{"formula": "Br2 Cl2 Hg1 Na2", "sg": "#65", "xc": "DFT-LDA", "hole mass (harmonic mean over directions) [m_e]": 0.805}